Simulation summary

[AM05] Hf1 O6 Sn1 Zn2 (space group No. 146) (remark: doubtful): directionally averaged hole effective mass (harmonic mean) = 3.958 mₑ
[TPSS] CsAu3O2 (space group P-3m1), -1.5% biaxial strain in the (10-10) plane: directionally averaged hole effective mass (harmonic mean) = 0.601 mₑ
[PBEsol] Al4 Cd1 O7 (space group No. 15), uniaxial [100] strain of +1.2% (remark: doubtful): directionally averaged hole effective mass (harmonic mean) = 1.470 mₑ
[r2SCAN+D3(BJ)] As1 In6 P5 (space group No. 21), under biaxial strain of +2.4% in the (001) plane, other dimensions fixed: directionally averaged hole effective mass (harmonic mean) = 0.104 mₑ